Calculated properties

carbon diffusion along the CSL heterointerface of Ru(0001) and N-terminated TiN(111), matched at 16:13 surface cells, rotated by 13.9°, TiN strained by 0.3% and 0.3%; GGA-PBEsol (remark: the same calculation in r2SCAN missed its lab check; an idealized interface); migration barrier of the interstitial C (along [2-1-10]): 1.39 eV; migration barrier of the interstitial C (along [01-10]): 1.39 eV
C diffusion along the coincidence interface of Ir(111) with N-terminated wurtzite AlN(000-1), matched at 4:3 surface cells, rotated by 30°, AlN strained by 1% and 1%; r²SCAN (remark: this method missed its lab check; an idealized interface); migration barrier of the interstitial C (along [-101]): 0.98 eV; migration barrier of the interstitial C (along [1-21]): 0.98 eV